In experiments on MgSiO3 (Pbcn), the shear modulus is 63 GPa (protoenstatite, 298 K, isotropic average). In experiments on MgSiO3 (phase not stated), the Young's modulus is 90 GPa (ceramic). With r2SCAN, we obtain for orthorhombic magnesium metasilicate in Pbcn a shear modulus μ of 70 GPa and a Young's modulus of elasticity of 174 GPa.
With r2SCAN, we obtain for triclinic TbCrMo₅S₈ in P1 a shear modulus μ of 35 GPa and a Young's modulus of elasticity of 89 GPa.
With r2SCAN, we obtain for orthorhombic MoFeGe in Pnma a shear modulus μ of 61 GPa and a Young's modulus of elasticity of 164 GPa.
With r2SCAN, we obtain for triclinic K₈Pb₂O₇(O₂) in P1 a shear modulus μ of 12 GPa and a Young's modulus of elasticity of 32 GPa.
Calculations on tetragonal La₆Cu₅GaAl₁₈ in P4mm with r2SCAN yield a shear modulus μ of 56 GPa and a Young's modulus of elasticity of 137 GPa.
Calculations on tetragonal TaAu₂ in I4/mmm with r2SCAN yield a shear modulus μ of 55 GPa and a Young's modulus of elasticity of 149 GPa.
Calculations on 6H-BaTcO₃ in P6₃/mmc with r2SCAN yield a shear modulus μ of 74 GPa and a Young's modulus of elasticity of 189 GPa.
With r2SCAN, we obtain for Cu7O3(AsO4)F5 in Fdd2 a shear modulus μ of 41 GPa and a Young's modulus of elasticity of 111 GPa.
Calculations on TiV2C in P4/nmm with r2SCAN yield a shear modulus μ of 87 GPa and a Young's modulus of elasticity of 227 GPa.
Calculations on Y4Zr3O12 in P-1 with r2SCAN yield a shear modulus μ of 81 GPa and a Young's modulus of elasticity of 210 GPa.
Calculations on tetragonal FeNb₁₁O₁₂ in I4/mmm with r2SCAN yield a shear modulus μ of 142 GPa and a Young's modulus of elasticity of 358 GPa.
Calculations on monoclinic BaRuF₅ in P2₁/c with r2SCAN yield a shear modulus μ of 18 GPa and a Young's modulus of elasticity of 49 GPa.
Calculations on HgSn8 in R-3m with r2SCAN+rVV10 yield a shear modulus μ of 9 GPa and a Young's modulus of elasticity of 25 GPa.
With r2SCAN, we obtain for orthorhombic NbMo₂GaB₄ in Pmmm a shear modulus μ of 113 GPa and a Young's modulus of elasticity of 297 GPa.
With r2SCAN+U, we obtain for rhombohedral MnPtO₃ in R3c a shear modulus μ of 69 GPa and a Young's modulus of elasticity of 186 GPa.
Calculations on monoclinic ordered GaTe₀.₅Se₀.₅ in Cm with r2SCAN+rVV10 yield a shear modulus μ of 17 GPa and a Young's modulus of elasticity of 42 GPa.
Calculations on tetragonal Fe₃Co₂Si₃ in I4̄2d with r2SCAN yield a shear modulus μ of 115 GPa and a Young's modulus of elasticity of 299 GPa.
With r2SCAN+U, we obtain for CuFeO2 in Pc a shear modulus μ of 15 GPa and a Young's modulus of elasticity of 38 GPa.
Calculations on NiFe2SnO6 in Pnnm with r2SCAN+U yield a shear modulus μ of 75 GPa and a Young's modulus of elasticity of 199 GPa.
With r2SCAN, we obtain for cubic MgTi₂Se₄ in Fd3̄m a shear modulus μ of 23 GPa and a Young's modulus of elasticity of 62 GPa.
Calculations on rhombohedral InCrO₃ in R3c with r2SCAN yield a shear modulus μ of 94 GPa and a Young's modulus of elasticity of 242 GPa.
Calculations on rhombohedral Be₃(BO₃)₂ in R3̄c with r2SCAN yield a shear modulus μ of 51 GPa and a Young's modulus of elasticity of 139 GPa.
With r2SCAN+rVV10, we obtain for monoclinic ordered Hg₀.₅Zn₀.₅As₂ in C2 a shear modulus μ of 21 GPa and a Young's modulus of elasticity of 54 GPa.
With r2SCAN+U, we obtain for NaCuO2 in C2/m a shear modulus μ of 38 GPa and a Young's modulus of elasticity of 97 GPa.